DFT results

A thin film exposing the (110) face of intermetallic Sc<sub>2</sub>PtSn (about 9 Å thick (on the ordered crystal's own axes), with Zr for the outermost Sc) was studied in DFT-PBEsol, where its average DOS within approximately ±0.2 eV of the Fermi level equals 0.938 states/eV per atom.
A (001) film of Pd6NiAl2 (about 12 Å thick ({110} on the underlying tetragonal axes), with Mg for the outermost Al) was studied in DFT-r2SCAN, where its average DOS within approximately ±0.2 eV of the Fermi level equals 0.546 states/eV per atom, its spin polarization near the Fermi level equals -47.79 % and its maximum local spin moment equals 0.969 μ_B.
intermetallic YZn<sub>2</sub>Ga (P6<sub>3</sub>/mmc, No. 194) was studied in r2SCAN-L, where its average DOS within approximately ±0.2 eV of the Fermi level equals 0.177 states/eV per atom.
A (11-20)-oriented surface of intermetallic TiCu<sub>2</sub>Al<sub>4</sub> (R3m, No. 160) (4.2 Å film) was studied in SG4, where its average DOS within approximately ±0.2 eV of the Fermi level equals 0.682 states/eV per atom.
Within HSE03, the (001) surface of V3Ru (Cmcm) (4.2 Å film) is found to have an average DOS within approximately ±0.2 eV of the Fermi level of 1.004 states/eV per atom.
Within DFT-PBEsol, a (11-20)-oriented surface of strontium nickel copper phosphide (Sr<sub>2</sub>NiCuP<sub>2</sub>) (P-6m2, No. 187) (5.9 Å film) is found to have an average DOS within approximately ±0.2 eV of the Fermi level of 0.700 states/eV per atom.
Within DFT-HSE06, a (11-20)-oriented surface of B<sub>2</sub>Nb<sub>4</sub>SSn (P-6m2, No. 187) (8.2 Å film) is found to have an average DOS within approximately ±0.2 eV of the Fermi level of 0.436 states/eV per atom.
The (11-20) surface of Y2C (P-3m1) (7.1 Å film) was studied in DFT-r2SCAN, where its average DOS within approximately ±0.2 eV of the Fermi level equals 0.492 states/eV per atom.
A (110)-oriented surface of S<sub>4</sub>Sc<sub>5</sub>Si (I4/m, No. 87) (5.8 Å film) was studied in DFT (LDA), where its average DOS within approximately ±0.2 eV of the Fermi level equals 0.482 states/eV per atom.
A (100)-oriented surface of calcium nickel antimonide (CaNi<sub>3</sub>Sb<sub>2</sub>) (C2/m, No. 12) (7.1 Å film) was studied in DFT-HSE06, where its average DOS within approximately ±0.2 eV of the Fermi level equals 0.576 states/eV per atom.
A nanosheet of tantalum nickel telluride (TaNiTe<sub>2</sub>) (Pmna, No. 53) (1 layer) was studied in r2SCAN+rVV10, where its average DOS within approximately ±0.2 eV of the Fermi level equals 0.505 states/eV per atom.
A (11-20)-oriented surface of intermetallic IrCo<sub>4</sub>Ni<sub>3</sub> (P3m1, No. 156) (6.3 Å film) was studied in DFT-PBEsol, where its average DOS within approximately ±0.2 eV of the Fermi level equals 1.346 states/eV per atom, its spin polarization near the Fermi level equals -56.05 % and its maximum local spin moment equals 1.943 μ_B.
A (10-10)-oriented surface of intermetallic Zr<sub>2</sub>V<sub>3</sub>Pt (P6<sub>3</sub>/mmc, No. 194) (13.2 Å film) was studied in DFT-r2SCAN, where its average DOS within approximately ±0.2 eV of the Fermi level equals 1.102 states/eV per atom.
Within DFT-PBEsol, a (010)-oriented surface of lanthanum platinum copper germanide (La<sub>2</sub>PtCuGe<sub>4</sub>) (Amm2, No. 38) (10.9 Å film) is found to have an average DOS within approximately ±0.2 eV of the Fermi level of 0.480 states/eV per atom.
A thin film exposing the (110) face of intermetallic TiNb (about 10 Å thick, with Ta for the outermost Nb) was studied in rev-vdW-DF2, where its average DOS within approximately ±0.2 eV of the Fermi level equals 1.739 states/eV per atom.
Within DFT-PBEsol, the (11-20) surface of Mg2Ti4CN (P-3m1) (4.6 Å film) is found to have an average DOS within approximately ±0.2 eV of the Fermi level of 1.019 states/eV per atom.